First-principles data

Within r2SCAN+U+rVV10, CuFeO3 (space group P-1) is found to have a formation energy from the elements of -1.1 eV/atom. gadolinium copper oxide (Gd3CuO6) (space group Cmc2_1, orthorhombic) was studied in DFT-r2SCAN, where its formation energy from the elements equals -2.9 eV/atom.